## K3Ce2USe6 (space group C2/m, No. 12)
HSE06 results
calculated lowest direct bandgap: 1.24 eV

## K3PdIn2O6 (space group C2/m, No. 12)
HSE06 results
calculated lowest direct bandgap: 2.61 eV

## K2Pa2O5F2 (space group I4/mmm, No. 139)
HSE06 results
calculated lowest direct bandgap: 4.93 eV
calculated SOC-corrected band gap: 4.06 eV
calculated minimum vertical band gap in the presence of SOC: 4.35 eV

## Ba2Cu3O6 (space group P2/m, No. 10)
HSE06 results
calculated lowest direct bandgap: 1.68 eV